Computed values

Calculations on F on O's site in amorphous Ga-Zn oxide (Ga:Zn = 2:1) (at an O site originally bonded to Ga at 1.81 Å, Ga at 1.88 Å, Zn at 1.99 Å) with r²SCAN (remark: a learned potential made the glass; not checked against measurements; one site in one model; one of its charges may have a lower form; includes a lasting rearrangement of the glass) yield an E_c − ε(+1/-1) of -0.33 eV.
Calculations on NH2 adsorbed on Ru(0001) precovered with 1.3 hfac per nm² (1.59 nm² cell, hfac: hexafluoroacetylacetonate) with RPBE//rev-vdW-DF2 (remark: the same calculation in rev-vdW-DF2 missed its lab check on clean surfaces; the clean surface's cell may differ in width) yield a change in adsorption energy relative to the clean surface (positive = weaker binding) of 0.05 eV.
With r2SCAN-D4/SMD//B3LYP-D4, we obtain for SiGe etching by aqueous HF₂⁻ plus NH₄⁺ (cluster SiH₃-GeH₃, Si-Ge bond broken) (3 further explicit waters, etchant at 1 mol/L, its parts already together, associative path) (remark: this method missed its lab check; rough, as its top isn't a saddle; ωB97M-V's barriers for Ge and SiGe are far above those from measured etch rates) an overall free-energy barrier ΔG‡ (25 °C, largest climb from the reactants or any earlier minimum) of 83.3 kJ/mol and a per-bond log10 TST rate (rate in s⁻¹) for 1 M preassociated etchant at T = 25 °C of -1.8.
With r²SCAN, we obtain for a Ga atom (bonded to 4 O; 2.66 Å from the defect) at an O vacancy holding two H (charge 0; as two H on metals; the missing O was bonded to 1 Ga and 3 Zn; nearest metals Zn at 1.6 Å, Ga at 2.0 Å, Zn at 2.2 Å, Zn at 2.3 Å and Ga at 3.3 Å) in non-crystalline Ga-Zn oxide of metal composition Ga:Zn = 1:5 (remark: not checked against measurements; a learned potential made the glass; with the core hole its sign may differ) an initial-state Ga 1s core-level shift (CLS) from the mean Ga binding energy in the defect-free film of -0.19 eV and a change in the atom's initial-state Ga 1s binding energy on introducing the defect of -0.12 eV.
With DD-RSH-CAM, we obtain for a Rh_Mo center in hexagonal molybdenum ditelluride (remark: unreliable, as a larger cell changes the relaxation energy greatly) a structural relaxation energy after a defect of charge -1 captures a hole of 0.13 eV and a mean phonon energy of the q → q + 1 hole-capture transition with q = -1 of 14 meV.
Calculations on an Al_Ge center in hexagonal germania (net spin 1 μB at charge 0 and 0 μB at charge -1) with HISS (remark: such values missed their lab check) yield an E_em for electron capture at q = 0 (vertical, if radiative) of 3.15 eV, an optical ionization energy (vertical) for electron detrapping from charge -1 of 6.05 eV, a vertical photoluminescence energy for hole capture at charge -1 of 0.86 eV and an optical ionization energy (vertical) for hole detrapping from charge 0 of 3.76 eV.
With rev-vdW-DF2, we obtain for the band of the Si-O stretch of OH bonded to Si (one mode per cell) at the reacting site after the step La-O-H* + Hf(NMe2)4 → La-O-Hf(NMe2)3* + HNMe2 (earlier: LaCp3 binds at O-H and loses Cp as CpH, then H2O replaces the grafted group's Cp with OH, releasing CpH (twice)) on SiO₂(101) (α-cristobalite, 4.9 single silanols/nm²) (1.6 nm² cell) (remark: other bonds also changed, which the equation doesn't show; the product may have lower forms) an average length of the stretching bonds of 1.655 Å.
With r2SCAN ΔSCF, we obtain for Mg on C's site next to Sn on C's site in C (Fd-3m) (charge 0, atom: Sn with 6 C at 1.97 to 2.32 Å and 1 Mg at 2.26 Å, part of the defect) (remark: such values missed their lab check, which had only other elements; one k-point can split like atoms by about 0.3 eV) a Sn 3d core-level binding energy shift relative to substitutional Sn on the C site in charge state 0 of -0.15 eV, an initial-state contribution to the Sn 3d core-level shift relative to substitutional Sn on the C site in charge state 0 of -0.20 eV and a final-state component of the Sn 3d CLS (vs. Sn_C with q = 0) of 0.05 eV.
With HSE06, we obtain for a Sb_Si-Au_Si pair in silicon (charge +1, spin 1/2, about Cs symmetry, nucleus: Si with 4 Si at 2.35 to 2.37 Å, 6.07 Å from the atom with the most spin, mean of 2 alike) (remark: the ground state is unsure) a spin density integrated over the atom's Voronoi cell of 0.033 electrons, a N_s↑ − N_s↓ in the atom's PAW sphere of 0.002 electrons, a site-projected net spin of p character (PAW sphere) of 0.013 electrons and a N_d↑ − N_d↓ in the atom's PAW sphere of 0.002 electrons.
Calculations on interstitial Ni diffusion in fluorite calcium fluoride (path: the lowest for long-range travel, charge +2) with HSE06 (remark: a rival form or path lies close; the supercell may bias an open shell's anisotropy; not checked against measurements) yield a dE_m/dε for in-plane biaxial strain, (001) plane (ε > 0 in tension, min. over orientations) of -124 meV/%, a rate of change of the diffusion barrier with equibiaxial tensile strain in the (001) plane, highest value over orientations of -46 meV/%, a min. dE_m/dε over orientations (uniaxial stress ∥ [110], tensile ε > 0) of -116 meV/% and a highest change in migration barrier per unit tensile strain over all orientations, uniaxial stress along [110] of 53 meV/%.
With r2SCAN + Landauer transport, we obtain for Si at the Σ3 (111) symmetric tilt boundary about [11̄0] in bcc W (interstitial, 5.75 solute atoms per nm²) (remark: this method missed its lab check on pure metals' clean boundaries; the solute changed the boundary's structure; may not be converged) a ΔRA relative to the clean boundary of 0.6 fΩ m², a specific resistance of 2.07 fΩ m², a mean probability of electron backscattering at the interface of 63.6 % and a Landauer–Büttiker conductance per unit area of 0.3071 ×10¹⁵ S/m².
With r²SCAN, we obtain for a Zn atom (bonded to 5 O; 2.88 Å from the defect) at two interstitial H from a split H2 (charge 0; as one H on metal and a hydroxyl; the metals nearest to either H are Zn at 1.6 Å, Ga at 2.4 Å, Zn at 2.5 Å, Ga at 2.6 Å and Zn at 2.7 Å) in amorphous InGaZnO4 of low density (5.53 g/cm³) (remark: such values missed their lab check; a learned potential made the glass; the sign means little, as η is near 1) a ⁶⁷Zn NMR quadrupolar coupling parameter C_Q of 17.1 MHz and an EFG tensor asymmetry of 0.99.
With CCSD(T)//ωB97X-D3(BJ), we obtain for the gas-phase dissociative ionization e⁻ + MgCp(NHMe) → MgCp + NHMe⁺ (rearranged) + 2 e⁻ (remark: not checked against measurements) a thermochemical threshold at 0 K of 9.17 eV.
Calculations on a Pt_Be center in wurtzite beryllium oxide (with the pure elements as reservoirs) with HSE06 (remark: a hybrid suits this metal reservoir poorly; not checked against measurements) yield a charge-state -2 formation energy (E_F at the VB maximum) of 21.16 eV and a charge-state -4 formation energy (E_F at the VB maximum) of 37.58 eV.
With HSE06, we obtain for an O vacancy with added 2 H near the interface of amorphous Al2O3 on amorphous SiO2 (0.5 Å into the amorphous SiO2 from interface 1) (remark: one site in one model; a lower state of another sort isn't counted; the passivant doesn't stay bonded at the defect; includes a wider rearrangement of the stack; an unsure charge correction; not checked against measurements) an E_bind (>0 if bound) with respect to 2 separate H_i at 4.3 Å inside a-SiO₂, E_F at the a-Al₂O₃ valence-band maximum of 0.17 eV.
Calculations on a V_In-S_P pair in indium phosphide (charge 0, spin 1, about Cs symmetry, nucleus: P with 4 In at 2.56 Å, 4.05 Å from the atom with the most spin, mean of 2 alike) with DD-PBE0 on HSE06 geometries (remark: the ground state is unsure) yield a spin density integrated over the atom's Voronoi cell of 0.046 electrons.
Calculations on the etch step (*Ge)(*GeH)2Ge• + CH3F(g) → (*Ge)(*GeH)2GeF + CH3(g) (the dangling bond taking F from CH3F) on Ge(110), with one H on each top Ge atom (1.36 nm² cell) with HSE06-D3(BJ)//r2SCAN+rVV10 (remark: its k-points omit Γ, so the gap may be too wide) yield an E_LUMO of the reacted slab (E_vac = 0, any gas product removed) of -2.88 eV.
Calculations on 1L-GeTe in the SnS-type phase (in a form with the polar displacement along the diagonal, on its own relaxed lattice) with r²SCAN (remark: not checked against measurements; the gap closes, so it's sensitive to the k-mesh) yield an E_tot w.r.t. the polar form of 33.73 meV per 4-atom cell.
Calculations on a vacuum-separated ZrO₂ (011) slab containing 8 cation planes and constructed from the non-centrosymmetric orthorhombic structure (space group Pca2_1) (polar axis c, with 1 HF taken up on each face per 38 Å² cell) with LDA on r2SCAN+rVV10 geometries (remark: not checked against measurements; includes the effect of the field from its faces' net charge; the bare film is only metastable; it may have no barrier to the lower form; only metastable) yield a binding energy per adsorbed HF relative to the pristine film (negative for favorable binding) of -2.591 eV.
With RPBE//rev-vdW-DF2, we obtain for the surface reaction HCOOH* → CHOH* + O* over Ir(111) in the presence of 3.1 adsorbed acac groups per nm² (1.61 nm² cell, acac: acetylacetonate) (remark: the layer has a lower arrangement that the search missed; counts from the reactant's rearranged layer; the top may be too high, as its layer is in a higher form than the reactant's; the search may have missed a lower arrangement of the layer) a saddle-point energy with respect to the gaseous reactant of 2.77 eV.
Calculations on a Br_O center in monoclinic gallium(III) oxide (on the O site with 3 Ga neighbours at a mean 1.91 Å, net spin 0 μB at charge +3 and 1 μB at charge +2) with HSE06 (remark: one charge is never the lowest (negative U)) yield an ε(+3/+2) − E_v of 0.59 eV and an E_c − ε(+3/+2) of 3.62 eV.
With HSE06, we obtain for a Ruᵢ center in orthorhombic germanium selenide (with the pure elements as reservoirs) (remark: a lower state may be missing; a hybrid suits this metal reservoir poorly; not checked against measurements) a charge-state +2 formation energy (E_F at the VB maximum) of -0.38 eV.
Calculations on the band of the scissor of BH2 bonded to Si (one mode per cell) at the reacting site after the step BH3(g) → BH2* + H* (at the two atoms of one dimer (bare Si and bare Si)) on clean 2×1-reconstructed Si₀.₂₅Ge₀.₇₅(001) surface (2.5 nm² cell) with rev-vdW-DF2 (remark: not checked against measurements; the product may have lower forms) yield an I_IR per cell (E ⊥ surface) of 12 km/mol.
Calculations on an ordered monolayer of the carboxylic acid C11H5F17O2 (R-COOH → RCOO* + ½ H2, R = 1H,1H,2H,2H-perfluorodecyl) on adsorbate-free Nb(110) surface (3.26 molecules per nm², 1 per cell) with rev-vdW-DF2 (remark: this kind of calculation missed its lab check; such changes were mostly too negative; a carboxylate has bent over, and binds through its carbon too) yield a work function shift ΔΦ on coating of 0.70 eV.